Crystal, Space group, Case, Method, Result
CrB4, Immm, -0.8% uniaxial strain along [100], MVS, density of states within about 0.2 eV of the Fermi level 0.094 states/eV per atom
Hf4BN3, Pm-3m, -, DFT-HSE06, computed band gap 0.00 eV
HfZrS2Te2, P-3m1, +1% isotropic strain within the (0001) plane, rVV10, volume 27.2 Å³/atom
Cs6OTe2, P-3m1, -, r²SCAN+D4, energy of formation -1.24 eV/atom